transition-state theory on HSE06-D3(BJ)//r²SCAN+rVV10 predicts that the reaction Ru(tmm)(CO)3 → Ru(tmm)(CO)2* + CO (Ru(tmm)(CO)3 = tricarbonyl(trimethylenemethane)ruthenium) at a full inhibitor layer of pyridine (bound by pyridine → C5H4N* + H*; 2.0 per nm²), less one molecule per cell, on amorphous MoO3 with an OH density of 4.1 nm⁻², as a model of native Mo oxide (1.46 nm² cell, gas at 10 Pa) (remark: not checked against measurements; from a constrained structure, not a true saddle; one patch of a glass that a learned potential made; with estimated vibrations) has a log10 of the net turnover frequency in s⁻¹ at 150 °C, neglecting competing reactions of -14.2, a log10 of the net turnover frequency in s⁻¹ at 250 °C, neglecting competing reactions of -11.4 and a log10 of the net turnover frequency in s⁻¹ at 350 °C, neglecting competing reactions of -9.5.
transition-state theory on r²SCAN+rVV10 predicts that the reaction [C5H7O2]* + RuO4 → [C5H7O2]O2RuO2* at a full inhibitor layer of acetylacetone (enol) (bound by Hacac → C5H7O2* + ½ H2; 3.4 per nm²) on bare TiN(100) surface (1.78 nm² cell, gas at 10 Pa) (remark: not checked against measurements; each molecule is taken to wait as the bound ion; its electronic state is in doubt; the adsorbed precursor is ionized, so this holds only at about one per cell; the product can fall back, so it assumes a further step that takes 1 s; with estimated vibrations) has a log10 of the net turnover frequency in s⁻¹ at 150 °C, neglecting competing reactions of -1.1 and a log10 of the net turnover frequency in s⁻¹ at 250 °C, neglecting competing reactions of 1.1.